harmonic transition-state theory on optB88-vdW//rev-vdW-DF2 run on Mo(NH)Cl3* → MoCl3* + NH* on the Mo/N-terminated β-Mo2N(001) surface (remark: the same calculation in rev-vdW-DF2 missed its lab check on barriers; a much lower path may exist) finished: 300 °C reverse rate constant per site at unit coverages, log10(k/s⁻¹) = 4.3
harmonic transition-state theory on r2SCAN+rVV10//rev-vdW-DF2 run on reaction Ru(cod)(CO)3* → Ru(cod)(CO)2* + CO* on Ru(0001), cod: 1,5-cyclooctadiene (remark: the same calculation in rev-vdW-DF2 missed its lab check on barriers; the saddle is mainly another motion than the bond's breaking) finished: 300 °C reverse rate constant per site at unit coverages, log10(k/s⁻¹) = 7.8, log₁₀ of the surface reaction probability per collision from the gas phase at 300 °C = 0.0
harmonic transition-state theory on r2SCAN+rVV10//rev-vdW-DF2 run on CH3O(ads) → HCHO(ads) + H(ads) on CoSi(100) with mixed Co/Si termination (remark: the same calculation in rev-vdW-DF2 missed its lab check on barriers; the slab's lower magnetic state isn't used) finished: 300 °C reverse rate constant per site at unit coverages, log10(k/s⁻¹) = 10.8
harmonic transition-state theory on rev-vdW-DF2 run on the reaction H2* → 2 H* on Mo(110) precovered with 4.5 N(CH3)2 per nm², 1.12 nm² cell (remark: this method missed its lab check on clean surfaces' barriers; the layer rearranges into a higher form than its reference, and a lower one may exist; no saddle, as the path falls straight to the products) finished: 300 °C reverse rate constant per site at unit coverages, log10(k/s⁻¹) = 2.1, log10 γ (reaction probability per gas-phase collision with the surface, no blocking by the layer, 300 °C) = -1.1
harmonic transition-state theory on RPBE//rev-vdW-DF2 run on surface reaction SiHF2(a) → SiHF(a) + F(a) on the Si termination of hexagonal MoSi2(10-11) finished: 300 °C reverse rate constant per site at unit coverages, log10(k/s⁻¹) = 10.1
harmonic transition-state theory on optB88-vdW//rev-vdW-DF2 run on reaction Mo(N(CH3)2)4* + H* → Mo(N(CH3)2)3* + HN(CH3)2* on Si-terminated Mo3Si(110) (remark: the same calculation in rev-vdW-DF2 missed its lab check on barriers; the program warned about an electronic state; only an estimate, as no saddle converged) finished: 300 °C reverse rate constant per site at unit coverages, log10(k/s⁻¹) = -19.2
harmonic transition-state theory on optB88-vdW//rev-vdW-DF2 run on the reaction NiCl2* + SiCl3* → NiCl* + SiCl4* on Ni/Si-terminated NiSi(111) (remark: the same calculation in rev-vdW-DF2 missed its lab check on barriers; further bonds break past the saddle) finished: 300 °C reverse rate constant per site at unit coverages, log10(k/s⁻¹) = 13.1
harmonic transition-state theory on optB88-vdW//rev-vdW-DF2 run on Zn(C2H5)F* → Zn(C2H5)* + F* on W(110) (remark: the same calculation in rev-vdW-DF2 missed its lab check on barriers; no saddle, as the path falls straight to the products) finished: 300 °C reverse rate constant per site at unit coverages, log10(k/s⁻¹) = 10.9, log₁₀ of the surface reaction probability per collision from the gas phase at 300 °C = 0.0
harmonic transition-state theory on RPBE//rev-vdW-DF2 run on splitting of CH2NH* into CH2* and NH* on the tetragonal WSi2(112) surface with silicon as the outermost layer (remark: the surface itself rearranges) finished: 300 °C reverse rate constant per site at unit coverages, log10(k/s⁻¹) = -2.0
harmonic transition-state theory on r2SCAN+rVV10//rev-vdW-DF2 run on surface reaction Si2H6_ads → SiH3SiH2_ads + H_ads on C54-type TiSi2(131) terminated by both Si and Ti atoms (axis convention a < b < c) (remark: the same calculation in rev-vdW-DF2 missed its lab check on barriers; an adsorbate has partly split) finished: 300 °C reverse rate constant per site at unit coverages, log10(k/s⁻¹) = 7.3
harmonic transition-state theory on r2SCAN+rVV10//rev-vdW-DF2 run on elementary step Al(CH3)2Cl* + CuI* → Al(CH3)2ClI* + Cu* on Al-terminated θ-CuAl2(001) (remark: the same calculation in rev-vdW-DF2 missed its lab check on barriers; the surface itself rearranges; only an estimate, as no saddle converged) finished: 300 °C reverse rate constant per site at unit coverages, log10(k/s⁻¹) = 8.3
harmonic transition-state theory on rev-vdW-DF2 run on reaction RhCp(CO)2* + O* → Rh(cyclo[CCHCHCHCH])(CO)2* + OH* on Rh(211) (remark: this method missed its lab check on barriers; the barrier may be far too high, as the path may not begin at the reactant's lowest pose) finished: 300 °C reverse rate constant per site at unit coverages, log10(k/s⁻¹) = 0.7
harmonic transition-state theory on RPBE//rev-vdW-DF2 run on decomposition of adsorbed SiIN(C(CH3)(NCH3))(CH3) to adsorbed Me-amd and SiI on Ni-terminated δ-phase Ni2Si(100) (lattice parameters b < a < c), Me-amd: N,N'-dimethylacetamidinate (remark: a bond is so stretched that an adsorbate may be little more than its pieces) finished: 300 °C reverse rate constant per site at unit coverages, log10(k/s⁻¹) = 8.7
harmonic transition-state theory on RPBE//rev-vdW-DF2 run on *SiClI2 → *SiClI + *I on TaSi2(10-12) (Si-terminated) (remark: the surface itself rearranges) finished: 300 °C reverse rate constant per site at unit coverages, log10(k/s⁻¹) = 10.2
harmonic transition-state theory on r2SCAN+rVV10//rev-vdW-DF2 run on reaction Ni(dmap)2* + O* → Ni(CH3N(CH2)CH2CH(CH3)O)(dmap)* + OH* on Ni(111), dmap: 1-dimethylamino-2-propoxide (remark: the same calculation in rev-vdW-DF2 missed its lab check on barriers; its magnetic state may differ from rev-vdW-DF2's) finished: 300 °C reverse rate constant per site at unit coverages, log10(k/s⁻¹) = -0.7
harmonic transition-state theory on RPBE//rev-vdW-DF2 run on the reaction AlHCl2* → AlCl2* + H* on Cu(111) finished: 300 °C reverse rate constant per site at unit coverages, log10(k/s⁻¹) = 11.0, log₁₀ of the surface reaction probability per collision from the gas phase at 300 °C = 0.0
harmonic transition-state theory on r2SCAN+rVV10//rev-vdW-DF2 run on the reaction Al(CH2CHCH2)(C2H5)2* → Al(CH2CHCH2)(C2H5)* + C2H5* on Al/Co-terminated CoAl(110) (remark: the same calculation in rev-vdW-DF2 missed its lab check on barriers; close to its periodic image, so may depend on the cell's size; the barrier may be far too high, as the path may not begin at the reactant's lowest pose; the path may not begin at the reactant's pose; the slab's lower magnetic state isn't used) finished: 300 °C reverse rate constant per site at unit coverages, log10(k/s⁻¹) = 5.4, log₁₀ of the surface reaction probability per collision from the gas phase at 300 °C = 0.0
harmonic transition-state theory on RPBE//rev-vdW-DF2 run on reaction RuCp2* → Ru(Cp)* + (Cp)* on Al-terminated RuAl(100) (remark: the saddle is mainly another motion than the bond's breaking) finished: 300 °C reverse rate constant per site at unit coverages, log10(k/s⁻¹) = -19.2, log₁₀ of the surface reaction probability per collision from the gas phase at 300 °C = -22.7
harmonic transition-state theory on r2SCAN+rVV10//rev-vdW-DF2 run on reaction Ti(CH3)2(Cp)* → Ti(CH3)2* + (Cp)* on Al-terminated Al3Ti(110) (remark: the same calculation in rev-vdW-DF2 missed its lab check on barriers; only an estimate, as no saddle converged) finished: 300 °C reverse rate constant per site at unit coverages, log10(k/s⁻¹) = 6.1
harmonic transition-state theory on RPBE//rev-vdW-DF2 run on the reaction Al(CH3CH(CH2)CH3)2* + TiI4* → Al(CH3CH(CH2)CH3)2I* + TiI3* on Al-terminated γ-TiAl(110) (remark: may include the slab's own magnetism; the program warned about an electronic state; close to its periodic image, so may depend on the cell's size; no saddle was found on the path) finished: 300 °C reverse rate constant per site at unit coverages, log10(k/s⁻¹) = 5.9
harmonic transition-state theory on optB88-vdW//rev-vdW-DF2 run on MeCp–SiCl bond cleavage in adsorbed cyclo[C(CH3)(SiCl)CHCHCHCH] on Si-terminated PtSi(011) (both fragments adsorbed, axes b < a < c) (remark: the same calculation in rev-vdW-DF2 missed its lab check on barriers; no saddle, as the path falls straight to the products) finished: 300 °C reverse rate constant per site at unit coverages, log10(k/s⁻¹) = 7.7
harmonic transition-state theory on r2SCAN+rVV10//rev-vdW-DF2 run on CH3C(C)CH* → CH3CCH* + C* on Al/Sc-terminated Al3Sc(111) (remark: the same calculation in rev-vdW-DF2 missed its lab check on barriers; an adsorbed atom has sunk below the surface) finished: 300 °C reverse rate constant per site at unit coverages, log10(k/s⁻¹) = -0.1
harmonic transition-state theory on rev-vdW-DF2 run on IrHCl2* → IrCl2* + H* on Ir(111) (remark: this method missed its lab check on barriers; a bond is so stretched that an adsorbate may be little more than its pieces) finished: 300 °C reverse rate constant per site at unit coverages, log10(k/s⁻¹) = 10.2
harmonic transition-state theory on RPBE//rev-vdW-DF2 run on SiH3OCH(CH2N(CH3)2)(CH3)* → dmap* + SiH3* on Si-terminated NiSi2(111), dmap: 1-dimethylamino-2-propoxide (remark: it probably has a faster way to split) finished: 300 °C reverse rate constant per site at unit coverages, log10(k/s⁻¹) = -3.5, log₁₀ of the surface reaction probability per collision from the gas phase at 300 °C = -17.9